beta-SrCN$_2$ (space group R$\bar{3}$m, no. 166) by RPA@r²SCAN (remark: doubtful: it includes the strain energy of another functional's geometry) → formation enthalpy -0.88 eV per atom; vs lab value: SrCN2 (phase not stated): formation enthalpy = -72.5 kcal/mol (298 K)
cubic Nb$_3$CrC$_4$ (space group Pm$\bar{3}$m, no. 221) by AM05 (remark: doubtful: it includes the strain energy of another functional's geometry) → formation enthalpy -0.36 eV per atom
tetragonal LaZnSi (space group P4/nmm, no. 129) by PET-OMAD-S (machine-learned potential) → V/N 21.6 Å³/atom
monoclinic SrNa$_2$SiS$_3$Se (space group Cm, no. 8) by PBEsol → ρ$_{calc}$ 3.125 g/cm³, average nearest-neighbor distance 2.413 angstrom, length of lattice vector a 7.298 angstrom, b lattice parameter 9.307 angstrom, c-axis lattice parameter 6.315 angstrom, β angle of the conventional unit cell 123.4 degrees